Ga4Se5S [Cm, No. 8] was studied in vdW-DF3-opt1, where its energy relative to the composition-weighted average of Ga2S3 and Ga2Se3 in their Cmc21 forms equals 5.039 meV atom⁻¹.